Calculated properties

the gas-phase ion-pair formation e⁻ + RhCp → Rh⁺ + Cp⁻ + e⁻
functional: r²SCAN-D4//ωB97X-D3(BJ)
remark: not checked against measurements; an atom's spin-orbit lowering may be too small
minimum energy thermochemically required for the reaction at 0 K: 9.13 eV

SbCl2(PH3) + Cl⁺ + 2e⁻ channel in the electron ionization of gas-phase SbCl3(PH3)
functional: CCSD(T)//ωB97X-D3(BJ)
remark: not checked against measurements
minimum energy thermochemically required for the reaction at 0 K: 16.27 eV